[r²SCAN] Si3Ge2Sn [P3m1], +1% biaxial strain in the (0001) plane, other dimensions held: avg. NN distance rNN = 2.420 Å, shortest Si–X distance (X in the first shell) = 2.345 Å, longest Si bond length in the first coordination shell = 2.539 Å
[GGA-PBE] CrMoN₂ [R3̄m], with the lattice vectors of TiMoN₂: avg. NN distance rNN = 2.118 Å, average of the 6 shortest interatomic distances from the Cr site = 2.090 Å
[LDA] Hf₂ZrTiO₈ [P4̄m2], (001) biaxial strain, ε∥ = +2.4%, ε⊥ = 0: avg. NN distance rNN = 2.032 Å, shortest Zr–X distance (X in the first shell) = 2.074 Å
[r²SCAN] TaNbW2O8 [Cmm2], +2% biaxial strain in the (010) plane, other dimensions held (remark: doubtful: the cells may differ in a second way, such as a distortion that only some of them made, so their differences needn't come from the stated change): avg. NN distance rNN = 2.022 Å, shortest O–X distance (X in the first shell) = 1.951 Å, longest O bond length in the first coordination shell = 2.180 Å